Compound	Symmetry	Case	Functional	Remark	Result
SrNi2P2	I4/mmm, tetragonal	(110) biaxial strain, ε = +2.4%	rMS-RPBEl	-	density of states within about 0.2 eV of the Fermi level 0.621 states/eV per atom; energy relative to the unstrained cell 5.250 meV/atom; mean in-plane stress, positive in tension 2.325 GPa
Cr2Ir	Cmcm, orthorhombic	(001) biaxial strain, ε = +3%	mBEEF	doubtful: the average over energy may be far from the value at the Fermi level itself, and can even change the other way	density of states within about 0.2 eV of the Fermi level 1.079 states/eV per atom
Al3N2As	I-4m2, tetragonal	(001) biaxial strain, ε = -0.75%	DFT-LDA	-	density of states within about 0.2 eV of the Fermi level 0.097 states/eV per atom
AgCu8	P-31m, trigonal	-	PBEsol+D3(BJ)	doubtful	density of states within about 0.2 eV of the Fermi level 0.256 states/eV per atom
Hf2Ir3Ni3	Pmmm, orthorhombic	(010) biaxial strain, ε = -0.75%	GGA-PBEsol	-	density of states within about 0.2 eV of the Fermi level 0.817 states/eV per atom; energy relative to the unstrained cell 1.968 meV/atom; mean in-plane stress, positive in tension -2.955 GPa
Hg3Sn2Se5	I4/mmm, tetragonal	-	r2SCAN meta-GGA	-	density of states within about 0.2 eV of the Fermi level 0.262 states/eV per atom
V2TiSi2C5	P3m1, trigonal	(0001) biaxial strain, ε = +1%	GGA-PBEsol	doubtful: the average over energy may be far from the value at the Fermi level itself, and can even change the other way	density of states within about 0.2 eV of the Fermi level 0.472 states/eV per atom
Ir4Cu	I4/m	-	GGA-PBEsol	-	density of states within about 0.2 eV of the Fermi level 0.865 states/eV per atom
InMo	P4/nmm, tetragonal	-	revTPSS	-	density of states within about 0.2 eV of the Fermi level 0.492 states/eV per atom
PdNiInSn	P4mm, tetragonal	-3.6% uniaxial strain parallel to [001]	r2SCAN meta-GGA	-	density of states within about 0.2 eV of the Fermi level 0.362 states/eV per atom; mean Fermi velocity 6.925 10⁵ m/s; energy relative to the unstrained cell 11.75 meV/atom; uniaxial stress, positive in tension -6.302 GPa
TaCoNi2Al4	P4/mmm, tetragonal	-	MS-B86bl	-	density of states within about 0.2 eV of the Fermi level 0.386 states/eV per atom; spin polarisation near the Fermi level -5.53 %; largest spin moment on one atom 1.152 μB
MnFe2Ni	P4/mmm, tetragonal	(001) biaxial strain, ε = -0.8%	r2SCAN meta-GGA	-	density of states within about 0.2 eV of the Fermi level 0.623 states/eV per atom; mean Fermi velocity 3.547 10⁵ m/s; spin polarisation near the Fermi level -51.66 %; largest spin moment on one atom 3.492 μB
Ir3Ge	Pm-3m, cubic	-	GGA-PBEsol	-	density of states within about 0.2 eV of the Fermi level 1.041 states/eV per atom; mean Fermi velocity 2.722 10⁵ m/s; shear modulus (Hill average) 127.8 GPa; Young's modulus (Hill average) 336.8 GPa; elastic constant C11 427.4 GPa; elastic constant C12 248.6 GPa
Ir5Ni4	I4/mmm, tetragonal	in the Co5Ni4 lattice	r2SCAN meta-GGA	-	density of states within about 0.2 eV of the Fermi level 1.310 states/eV per atom
UReB3	P63/mmc	+2.4% uniaxial strain along [11-20]	optB86b-vdW	-	density of states within about 0.2 eV of the Fermi level 0.768 states/eV per atom; energy relative to the unstrained cell 10.02 meV/atom; uniaxial stress, positive in tension 11.62 GPa
TiTaNbCo	F-43m, cubic	in the TiTaMoCo lattice	GGA-PBEsol	-	density of states within about 0.2 eV of the Fermi level 0.897 states/eV per atom; mean Fermi velocity 2.695 10⁵ m/s; shear modulus (Hill average) 81.82 GPa; Young's modulus (Hill average) 217.7 GPa; elastic constant C11 358.7 GPa; elastic constant C12 140.9 GPa